crystal, symmetry, theory, remark, highest optical phonon frequency at Γ [cm⁻¹]
Mo2RuCu, Fm-3m, BEEF-vdW, without LO-TO splitting, 182